CsBrF6 in R-3m; HSE; E_f: -1.47 eV/atom
Mg3SnSe4 in I-42m; PET-OMat-S (machine-learned potential); E_f: -0.96 eV/atom
cubic antiperovskite Ca₃SnO; OFR2; E_f: -1.71 eV/atom
orthorhombic Ge1 In1 Sc1 in Cmcm; WC (remark: doubtful: it includes the strain energy of another functional's geometry); E_f: -0.47 eV/atom
trigonal F6 Ga1 In1 Ni1 in P312; GGA-PBEsol; E_f: -2.08 eV/atom
rhombohedral B1 Sb1 Se1 in R3̄m; r²SCAN (remark: doubtful: it includes the strain energy of another functional's geometry); E_f: 0.53 eV/atom
triclinic Sr2 Te3 in P1̄; PET-MAD-S 1.6 (machine-learned potential); E_f: -1.55 eV/atom
Ti3Fe4Ga in P4/mmm; AM05 (remark: doubtful: it includes the strain energy of another functional's geometry); E_f: -0.42 eV/atom
NaTiPO5 in C2/c; GGA-PBEsol; E_f: -2.61 eV/atom
TiFe3Cd2 in P4/mmm; r²SCAN (remark: doubtful); E_f: 0.19 eV/atom
trigonal Co3 Ge3 Pd2 in P3m1; GGA-PBEsol; E_f: -0.06 eV/atom
tetragonal Hf1 N2 S2 Y2 in I4/mmm; MACE-MPA-0 (machine-learned potential); E_f: -1.78 eV/atom